Computed values

TiN (100), bare, reaction WCl5 → WCl4* + Cl* at a full inhibitor layer of acetic acid (bound by AcOH → C2H3O2* + ½ H2; 5.6 per nm²), 1.78 nm² surface unit cell, gas-phase pressure of 10 Pa / transition-state theory on rev-vdW-DF2//r²SCAN+rVV10 (remark: not checked against measurements; a higher saddle may lie on the way; each molecule is taken to wait as the bound ion; the adsorbed precursor is ionized, so this holds only at about one per cell; with estimated vibrations) / log10 of the rate constant of the reaction from the adsorbed state in s⁻¹ (400 °C) -11.4
H$_{2}$S/Si(100)-(2×1)-F (one F bonded to each dimer atom), associative (non-dissociative) adsorption at 0.85 nm⁻² / rev-vdW-DF2//r²SCAN+rVV10 (remark: not checked against measurements) / adsorption energy (negative if bound) -0.28 eV
wurtzite AlN, Cl substitutional on N (ClN), charge 0, atom: Cl with 4 Al at 2.12 to 2.36 Å and 3 N at 2.73 Å, part of the defect / HSE06 ΔSCF on r²SCAN geometries (remark: such values missed their lab check, which had only other elements) / core-level Cl 2p binding-energy shift (relative to Cl on N's site at charge +2) -2.63 eV
H-atom loss on electron ionization of gaseous SiHClI (products: SiClI⁺ + H + 2 e⁻) / ωB97M-V//ωB97X-D3(BJ) (remark: not checked against measurements) / thermochemical threshold energy at 0 K 11.05 eV